Simulation summary

We ran RPBE on a single Ru adatom at a B step (with a triangular microfacet) of Ru(0001), with Cu in every third edge site (remark: functionals disagree on its spin; the added element's arrangement is assumed) and found that its total-energy difference, adatom at the base of the step minus adatom on the terrace is -0.420 eV.
When a single Cu adatom at a close-packed step on Cu(100) with Sn in every other edge site is calculated with r2SCAN+rVV10 (remark: the adatom is metastable, as it's lower once it enters or rearranges the surface; the added element's arrangement is assumed), the total-energy difference, adatom at the base of the step minus adatom on the terrace is -0.420 eV.
We ran DFT (PBEsol) on a single copper adatom at a close-packed step of Rh(100) and found that its total-energy difference, adatom at the base of the step minus adatom on the terrace is -0.366 eV.